LDA+U gives MgZn2In2Se6 in P1, No. 1 (remark: doubtful: it includes the strain energy of another functional's geometry) a formation energy referenced to the R3 phases of Zn3In2Se6 and Mg3In2Se6 of -0.169 meV/atom.